{"compound": "Ca₂Cu₃Si", "space_group": "R3̄m", "method": "PET-MAD-S 1.6 (machine-learned potential)", "Hill shear modulus [GPa]": 36.81, "VRH Young's modulus [GPa]": 94.46, "second-order elastic constant C11 [GPa]": 132.4, "second-order elastic constant C12 [GPa]": 42.06, "second-order elastic constant C13 [GPa]": 45.62, "second-order elastic constant C33 [GPa]": 121.8}
{"compound": "wurtzite aluminum phosphide", "space_group": "P6₃mc", "method": "rSCAN", "calculated Eg (direct) [eV]": 2.849, "lab value": "AlP (zincblende, F-43m): smallest direct gap = 3.62 eV (300 K, excitonic gap, photoluminescence)"}
{"compound": "ordered BaSe₀.₂₅Te₀.₇₅", "space_group": "Cmmm", "system": "+0.8% biaxial strain in the (001) plane", "method": "r²SCAN", "strain energy [meV per atom]": 1.020, "mean biaxial stress (tension positive) [GPa]": 0.479}
{"compound": "ordered ZnS₀.₄Te₀.₆", "space_group": "Imm2", "method": "r²SCAN", "hole conductivity effective mass (directional harmonic mean) [m_e]": 0.373}
{"compound": "NiCu₃Ag₂", "space_group": "P3̄m1", "method": "optB88-vdW", "volume [Å³/atom]": 13.9}
{"compound": "NaLa2TaO6", "space_group": "P21/c", "method": "AM05", "calculated energy band gap [eV]": 3.98}
{"compound": "KCl₂F", "space_group": "P4/mmm", "method": "PET-MAD-S 1.6+D3(BJ) (machine-learned potential)", "volume [Å³/atom]": 23.9}
{"compound": "InGaAl3Sb5", "space_group": "Imm2", "method": "HSE", "calculated Eg (direct) [eV]": 1.292, "hole conductivity effective mass (directional harmonic mean) [m_e]": 0.164, "Hill shear modulus [GPa]": 31.01, "VRH Young's modulus [GPa]": 77.87, "Poisson's ratio (Voigt–Reuss–Hill average)": 0.256, "calculated Vickers hardness (empirical relation) [GPa]": 4.682}